Simulation summary

VTe$_5$ [Cmcm, #63], two-dimensional (2D) nanosheet, number of layers: 1; r²SCAN+D3(BJ) (remark: doubtful: the k-mesh, or the interpolation on it, may be too coarse); workfunction 4.46 eV